Calculated properties

In₂CdZn₃P₂N₈ [P1, #1] | WC | hole effective mass (harmonic mean over directions): 0.964 m_e
NiRuMo₂ [Pmm2, #25] | revTPSS | ΔE_f: 0.04 eV per atom
GaV₂Ta [P4/mmm, #123] | hybrid DFT (HSE06) | lowest q = 0 optical phonon frequency ν_opt (minus sign if imaginary): 148.9 cm⁻¹
Y₆C₃Se₂S [C2/m, #12] | DFT (PBEsol) | lowest q = 0 optical phonon frequency ν_opt (minus sign if imaginary): 125.3 cm⁻¹